We ran harmonic transition-state theory on rev-vdW-DF2 on splitting of Co(CO)<sub>2</sub>(NO)* into Co(CO)<sub>2</sub>* + NO* on the mixed aluminum/cobalt-terminated CoAl(110) surface (remark: this method missed its lab check on barriers; a ligand is bound by another atom than usual) and found that its log10 of the backward rate constant in s⁻¹ (300 °C, per site at unit coverages) is 4.2.
When the reaction Mo(PhEt)2* → Mo(cyclo[C(CHCH3)CHCHCHCHCH])(PhEt)* + H* on Mo(110) (PhEt: ethylbenzene) is calculated with harmonic transition-state theory on r²SCAN+rVV10//rev-vdW-DF2 (remark: the same calculation in rev-vdW-DF2 missed its lab check on barriers; an adsorbate's ring lies on the surface, and has nearly left its metal), the log10 of the backward rate constant in s⁻¹ (300 °C, per site at unit coverages) is -24.1.